First-principles data

amorphous 3:1:1 indium-gallium-zinc oxide, O atom (bonded to 3 In and 1 Zn; 2.95 Å from the defect) at an O vacancy (charge +2; the missing O was bonded to 2 In and 1 Ga; nearest metals Ga at 1.7 Å, In at 2.1 Å, In at 2.3 Å, In at 3.2 Å and Ga at 3.3 Å) by DFT (r2SCAN) (remark: such values missed their lab check; a learned potential made the glass) -> ¹⁷O quadrupolar coupling constant C_Q 1.10 MHz, EFG asymmetry parameter η 0.77